Computed values

a-Te-Sb (40 at.% Sb, balance Te) was studied in r2SCAN+rVV10 (remark: a learned potential made the glass; this method failed its lab check; its conductivities tend to be low), where its Allen–Feldman (AF) thermal conductivity at T = 300 K equals 0.164 W/(m K) and its thermal diffusivity at 300 K equals 0.143 mm²/s. Within r2SCAN+rVV10, amorphous silicon-hydrogen (92 at.% Si and 8 at.% H, 2.391 g/cc) (remark: a learned potential made the glass) is found to have a scalar pressure P of 4.3 GPa. amorphous aluminum lanthanum yttrium oxynitride (La/(Al+La+Y) = 0.08, Y/(Al+La+Y) = 0.06, N/(N+O) = 0.3) was studied in r2SCAN+rVV10 (remark: a learned potential made the glass; this method failed its lab check; its conductivities tend to be low), where its Allen–Feldman (AF) thermal conductivity at T = 300 K equals 1.14 W/(m K) and its thermal diffusivity at 300 K equals 0.499 mm²/s. Within r²SCAN, amorphous Ni67Ca16P12W5 (remark: a learned potential made the glass; not converged) is found to have a thermoelectric power at 300 K of 0.1 uV/K. a-Ge$_{0.3}$Si$_{0.28}$Se$_{0.42}$ was studied in r2SCAN+rVV10 (remark: a learned potential made the glass), where its high-frequency dielectric constant equals 10.2 and its static dielectric constant κ equals 14.0. Within r2SCAN+rVV10, a-Se-Ge-Te (30 at.% Ge and 20 at.% Te, balance Se) (remark: a learned potential made the glass) is found to have a c$_{v}$ (harmonic, 100 K) of 0.201 kJ/(kg K), a c$_{v}$ (harmonic, 150 K) of 0.239 kJ/(kg K), a c$_{v}$ (harmonic, 200 K) of 0.257 kJ/(kg K), a c$_{v}$ (harmonic, 250 K) of 0.267 kJ/(kg K), a c$_{v}$ (harmonic, 300 K) of 0.273 kJ/(kg K) and a c$_{v}$ (harmonic, 400 K) of 0.279 kJ/(kg K). Within r2SCAN with HSE06's shift, a-Si$_{0.63}$Al$_{0.21}$P$_{0.16}$O$_{1.98}$ (remark: a learned potential made the glass) is found to have a calculated Tauc-plot optical bandgap of 7.208 eV and a real part of the refractive index at 633 nm of 1.473. Within r2SCAN+rVV10, a-Si$_{0.55}$Ca$_{0.36}$Mg$_{0.09}$O$_{1.55}$ (remark: a learned potential made the glass) is found to have a c$_{v}$ (harmonic, 500 K) of 0.928 kJ/(kg K) and a c$_{v}$ (harmonic, 600 K) of 0.976 kJ/(kg K). a-Ga$_{0.27}$Si$_{0.19}$Sb$_{0.08}$Te$_{0.46}$ was studied in r2SCAN+rVV10 (remark: a learned potential made the glass; this method failed its lab check; its conductivities tend to be low), where its Allen–Feldman (AF) thermal conductivity at T = 300 K equals 0.157 W/(m K) and its thermal diffusivity at 300 K equals 0.124 mm²/s. Within r2SCAN+rVV10, amorphous In60Al40 oxide (remark: a learned potential made the glass) is found to have a c$_{v}$ (harmonic, 100 K) of 0.178 kJ/(kg K), a c$_{v}$ (harmonic, 150 K) of 0.269 kJ/(kg K), a c$_{v}$ (harmonic, 200 K) of 0.343 kJ/(kg K), a c$_{v}$ (harmonic, 250 K) of 0.399 kJ/(kg K), a c$_{v}$ (harmonic, 300 K) of 0.441 kJ/(kg K) and a c$_{v}$ (harmonic, 400 K) of 0.497 kJ/(kg K). Within r2SCAN+rVV10, amorphous Al77Zr23 oxide (remark: a learned potential made the glass; this method failed its lab check; its conductivities tend to be low) is found to have an Allen–Feldman thermal conductivity κ$_{AF}$ at T = 100 K of 0.498 W/(m K), an Allen–Feldman thermal conductivity κ$_{AF}$ at T = 150 K of 0.774 W/(m K), an Allen–Feldman thermal conductivity κ$_{AF}$ at T = 200 K of 0.988 W/(m K), an Allen–Feldman thermal conductivity κ$_{AF}$ at T = 250 K of 1.15 W/(m K), an Allen–Feldman thermal conductivity κ$_{AF}$ at T = 400 K of 1.42 W/(m K) and an Allen–Feldman thermal conductivity κ$_{AF}$ at T = 500 K of 1.50 W/(m K). a-Hf$_{0.56}$Y$_{0.34}$Ta$_{0.1}$O$_{1.88}$ was studied in r2SCAN+rVV10 (remark: a learned potential made the glass), where its ρ equals 8.00 g/cc. Within r2SCAN with HSE06's shift, amorphous silicon magnesium oxynitride (Mg/(Si+Mg) = 0.09, N/(N+O) = 0.82) (remark: a learned potential made the glass) is found to have a calculated Tauc-plot optical bandgap of 4.527 eV and a real part of the refractive index at 633 nm of 1.957. Within r2SCAN+rVV10, a-Ga$_{0.39}$Sn$_{0.34}$Zn$_{0.27}$O$_{1.53}$ (remark: a learned potential made the glass) is found to have a ρ of 6.020 g/cc, a Young's modulus of 125.024 GPa, an average coordination number of the cations of 5.029, a mean nearest-neighbour bond distance of 1.990 Å and a formation energy of -1.816 eV atom⁻¹. Within r²SCAN, a-Ge$_{0.4}$Zn$_{0.37}$B$_{0.23}$O$_{1.52}$ (remark: a learned potential made the glass) is found to have a dielectric constant κ (static) of 8.414. a-Te-Ge (14.3 at.% Ge, balance Te) was studied in r2SCAN+rVV10 (remark: a learned potential made the glass), where its ρ equals 5.54 g/cc. a-La$_{0.61}$Y$_{0.39}$O$_{1.5}$ was studied in r2SCAN+rVV10 (remark: a learned potential made the glass), where its ρ equals 5.75 g/cc. amorphous Zn57Al18Si18Sn7 oxide was studied in r2SCAN+rVV10 (remark: a learned potential made the glass), where its amorphous limit of thermal conductivity (Cahill–Pohl) at 300 K equals 1.1 W/(m K), its high-temperature limit of the Cahill-Pohl minimum thermal conductivity equals 1.3 W/(m K), its longitudinal wave velocity equals 5.82 km/s and its transverse sound speed c$_{T}$ equals 2.98 km/s. a-Ta$_{0.6}$Hf$_{0.4}$O$_{2.3}$ was studied in r2SCAN+rVV10 (remark: a learned potential made the glass), where its ρ equals 8.36 g/cc. Within r2SCAN+rVV10, a-Si$_{0.24}$Se$_{0.76}$ (remark: a learned potential made the glass) is found to have a ρ of 3.50 g/cc. a-In$_{0.46}$Ga$_{0.28}$Zn$_{0.2}$Zr$_{0.06}$O$_{1.43}$ was studied in r2SCAN+rVV10 (remark: a learned potential made the glass; this method failed its lab check; its conductivities tend to be low), where its Allen–Feldman (AF) thermal conductivity at T = 300 K equals 0.797 W/(m K) and its thermal diffusivity at 300 K equals 0.314 mm²/s. a-Hf$_{0.68}$Si$_{0.32}$O$_{2}$ was studied in r2SCAN+rVV10 (remark: a learned potential made the glass; this method failed its lab check; its conductivities tend to be low), where its Allen–Feldman thermal conductivity κ$_{AF}$ at T = 100 K equals 0.350 W/(m K), its Allen–Feldman thermal conductivity κ$_{AF}$ at T = 150 K equals 0.474 W/(m K), its Allen–Feldman thermal conductivity κ$_{AF}$ at T = 200 K equals 0.567 W/(m K), its Allen–Feldman thermal conductivity κ$_{AF}$ at T = 250 K equals 0.636 W/(m K), its Allen–Feldman thermal conductivity κ$_{AF}$ at T = 400 K equals 0.754 W/(m K) and its Allen–Feldman thermal conductivity κ$_{AF}$ at T = 500 K equals 0.793 W/(m K). amorphous Co73Nb16Fe6Si5 was studied in r²SCAN (remark: a learned potential made the glass; some cells are partly ordered; this method failed its lab check), where its phonon thermal conductivity at 300 K equals 0.89 W/(m K). amorphous Si86Ba14 oxynitride with 57% N was studied in r2SCAN with HSE06's shift (remark: a learned potential made the glass), where its calculated Tauc-plot optical bandgap equals 4.660 eV and its real part of the refractive index at 633 nm equals 1.826. Within r2SCAN+rVV10, amorphous Si12Se88 (remark: a learned potential made the glass) is found to have a high-frequency dielectric constant of 6.27 and a static dielectric constant κ of 7.73. a-Si$_{0.1}$Te$_{0.9}$O$_{x}$ was studied in r2SCAN+rVV10 (remark: a learned potential made the glass), where its c$_{v}$ (harmonic, 100 K) equals 0.187 kJ/(kg K), its c$_{v}$ (harmonic, 150 K) equals 0.260 kJ/(kg K), its c$_{v}$ (harmonic, 200 K) equals 0.314 kJ/(kg K), its c$_{v}$ (harmonic, 250 K) equals 0.354 kJ/(kg K), its c$_{v}$ (harmonic, 300 K) equals 0.384 kJ/(kg K) and its c$_{v}$ (harmonic, 400 K) equals 0.423 kJ/(kg K). Within r2SCAN with HSE06's shift, a-Sn$_{0.69}$W$_{0.16}$Zn$_{0.15}$O$_{2.01}$ (remark: a learned potential made the glass) is found to have a calculated Tauc-plot optical bandgap of 3.150 eV and a real part of the refractive index at 633 nm of 2.035. Within HSE, Ru$_\text{i}$ in a-SiN (atomic ratio Si:N = 42.9:57.1) (site-averaged) (remark: this method missed its lab check in oxides; a learned potential made the glass) is found to have a vertical CTL (+3 → +2) vs. VBM of 0.57 eV, an E$_{CBM}$ − ε$_{vert}$(+3→+2) of 3.65 eV, a vertical CTL (+2 → +1) vs. VBM of 2.19 eV, an E$_{CBM}$ − ε$_{vert}$(+2→+1) of 2.02 eV, a vertical CTL (+1 → +2) vs. VBM of 0.14 eV and an E$_{CBM}$ − ε$_{vert}$(+1→+2) of 4.09 eV. a-Hf$_{0.76}$Al$_{0.19}$Nb$_{0.05}$O$_{1.93}$ was studied in r2SCAN with HSE06's shift (remark: a learned potential made the glass), where its calculated Tauc-plot optical bandgap equals 4.814 eV and its real part of the refractive index at 633 nm equals 2.060. Within r²SCAN, non-crystalline Si23.6Al5.5Ti5.1O65.8 (remark: a learned potential made the glass) is found to have a dielectric constant κ (static) of 5.287. a-In$_{0.6}$Ga$_{0.32}$Zn$_{0.08}$O$_{x}$ was studied in r²SCAN (remark: a learned potential made the glass), where its dielectric constant κ (static) equals 13.749. Within r2SCAN with HSE06's shift, a-In$_{0.12}$Ge$_{0.31}$Si$_{0.13}$Se$_{0.44}$ (remark: a learned potential made the glass; this method failed a lab check: Tauc gap, between like materials) is found to have a calculated Tauc-plot optical bandgap of 0.761 eV.